{"compound": "sulfospurrite (calcium sulfosilicate)", "method": "r2SCAN", "remark": "without LO-TO splitting", "highest optical phonon frequency at Γ [cm^-1]": 1185}